HSE06 gives CaN6 in Fddd a d$_{max}$ from Ca to its first coordination shell of 2.616 Å.